{"formula": "C17H10N5O8Se4", "sg": "P-1", "xc": "HSE06+D3(BJ)", "theoretical Eg [eV]": 1.1}
{"formula": "Sr9Cd4Bi9 intermetallic", "sg": "Pbam", "case": "+2% (010) biaxial strain, out-of-plane dimension fixed", "xc": "MGGAC", "theoretical Eg [eV]": 0.0}